Ca5Sn2As6 (Pbam), hydrogen in an interstitial position, under the most favorable growth conditions for the defect / r²SCAN+rVV10 with HSE06 band edges / defect formation energy E^f for a mid-gap Fermi level 1.15 eV
GaSe2 (P1), vacant selenium site, position 1a, x/a = 0.5, y/b = 0.89, z/c = 0.24 / DD-RSH-CAM (remark: From another starting structure this defect rearranged the whole cell, so a lower form exists, its energies are upper limits, and its levels may be wrong) / acceptor level (1−/0) above Ev 1.32 eV / acceptor level (1−/0) below Ec 0.48 eV
zinc telluride (ZnTe) (F-43m), pair made of nitrogen at the tellurium position and phosphorus at the tellurium position / HSE (remark: the host may rearrange around N_Te–P_Te(+2); shallow levels aren't counted) / highest stable charge state q_max 2 e
InxGa1−xSe (x = 0.896) (P-6m2), chemically disordered alloy / r²SCAN+rVV10 / formation enthalpy -0.65 eV/atom
La3Pd4Ge4 (Immm), (114)-oriented surface, Ge-terminated, with Ge and LaPd beneath / r²SCAN / displacement of surface germanium atoms away from the middle of the slab -0.17 Å
SrGa2Si2O8 (P2_1/c), erbium at the strontium position, under the most favorable growth conditions for the defect / r²SCAN with HSE06 band edges / defect formation energy E^f for a mid-gap Fermi level 0.57 eV
Sr6Pt(CN2)2N3 (P2_12_12), (110)-oriented surface, Sr-terminated, with N, Sr, N and 2 N beneath and, on the other side, terminated by 2 Sr, with N, C, Sr, N, 2 N, N, Sr, C, N, 2 Sr, Sr, N, Sr, N and N beneath / r²SCAN / average surface energy of the two slab faces 0.76 J/m2 / isotropic part of the mean tensile surface stress 0.3 N/m
GaxAu1−xSb (x = 0.633) (F-43m), chemically disordered alloy / r²SCAN+rVV10 (remark: Its Au was calculated without spin, though such an ion may have a moment. In our three tests the state with spin was the lower, so these values may be a wrong state's) / mean atomic volume 28.5 Å³/atom
Zn2Ti3O8 (P4332), interstitial O, in the growth that favours it most / r²SCAN with HSE06 band edges / defect formation energy ΔHD,q (q = -2, EF = EV) 8.40 eV
spinel ZnSc2O4, magnesium at the scandium position / r²SCAN with HSE06 band edges (remark: further charges may be stable) / no-phonon line energy for electron trapping by the defect in charge state 0 4.12 eV / lattice relaxation energy for electron capture by the 0 charge state 1.18 eV / mean phonon energy ħω for electron capture at q = 0 54 meV / lower bound on the Huang–Rhys factor S for electron capture in charge state 0 21.9 / classical activation energy for non-radiative electron capture by a centre of charge 0 1.84 eV / peak emission energy Eem for electron capture at charge 0 (if radiative) 2.94 eV
2H-WS2 (P63/mmc), C on S's site next to C on S's site / r²SCAN / acceptor level (1−/0) above Ev 0.25 eV / double acceptor level (2−/1−) above Ev 0.74 eV
Ge7Si25 (P1), vacant germanium site, Wyck. 1a, frac. coords. 1.0 0.99 0.25, most defect-favoring growth limit / r²SCAN with HSE06 band edges (remark: further charges may be stable) / defect formation energy ΔHD,q (q = +2, EF = EV) 4.75 eV / defect formation energy ΔHD,q (q = -1, EF = EV) 4.22 eV / defect formation energy ΔHD,q (q = -2, EF = EV) 5.15 eV / defect formation energy ΔHD,q (q = -3, EF = EV) 6.67 eV
Ca2Ge3O8 (C2/m), lanthanum at the calcium position, under the most favorable growth conditions for the defect / r²SCAN with HSE06 band edges / defect formation energy E^f for a mid-gap Fermi level -0.20 eV
Li2SrGeS4 (I-42m), (100) surface, ending in 2 S over Li2SrGe / r²SCAN / calculated band gap energy at the crystal face 2.45 eV
BaSr2GaO4F (I4/mcm), (100) surface, ending in Sr over 2 O, from the bulk band edges / r²SCAN / ionisation energy 1.85 eV
calcium thiocyanate (Ca(SCN)2) (C2/c), vacant nitrogen site / DD-RSH-CAM / donor level (0/1+) above Ev 2.80 eV / donor level (0/1+) below Ec 3.13 eV / transition level (2−/0) above Ev 3.94 eV / transition level (2−/0) below Ec 2.00 eV / triple acceptor level (3−/2−) above Ev 5.11 eV / triple acceptor level (3−/2−) below Ec 0.83 eV
Rb3Ac2BiS6 (C2/m), vacant sulfur site, Wyckoff 8j, x = 0.23, y = 0.34, z = 0.71 / r²SCAN+rVV10 with HSE06 band edges / no-phonon line energy for electron trapping by the defect in charge state +2 1.93 eV / lattice relaxation energy for electron capture by the +2 charge state 0.64 eV / mean phonon energy ħω for electron capture at q = +2 21 meV / lower bound on the Huang–Rhys factor S for electron capture in charge state +2 30.8 / classical activation energy for non-radiative electron capture by a centre of charge +2 0.65 eV / peak emission energy Eem for electron capture at charge +2 (if radiative) 1.29 eV
2H-carborundum, aluminum at the carbon position / r²SCAN with HSE06 band edges / no. of unpaired electrons for defect charge +3 0.00 / no. of unpaired electrons for defect charge +2 1 / no. of unpaired electrons for defect charge +1 2
LaGaTiO5 (C2/c), (100)-oriented surface, O-terminated, with O and LaGaTiO beneath, from the bulk band edges / HSE / ionisation energy 7.27 eV
Ag3TaTe4 (P-43m), (100)-oriented surface, terminated by half a layer of Ag, with 2 Te beneath, from the bulk band edges / r²SCAN+rVV10 / E_vac − E_CBM 3.05 eV
Sc2O2IBr (C2/m) / r²SCAN+rVV10 / electron affinity of an isolated layer 3.75 eV / layer thickness between outermost atomic planes 5.97 Å / relaxation strain of the exfoliated layer 0.0 % / centre-to-centre layer separation in the crystal 9.24 Å / d_min (interlayer, atom to atom) 4.01 Å
AgZn2AlSe4 (I-42m), lithium at the zinc position, under the most favorable growth conditions for the defect / r²SCAN with HSE06 band edges (remark: further charges may be stable) / defect formation energy ΔHD,q (q = 0, EF = EV) 0.64 eV / defect formation energy ΔHD,q (q = -1, EF = EV) 1.13 eV
TeOF2 (P2_1), fluorine self-interstitial / r²SCAN+rVV10 with HSE06 band edges / transition level (1−/1+) above Ev 2.19 eV / transition level (1−/1+) below Ec 3.50 eV
Sr5Cu2O8 (I4/mmm), (100)-oriented surface, Sr2O2-terminated, with Sr2O2 beneath, from the bulk band edges / HSE / ionisation energy 4.38 eV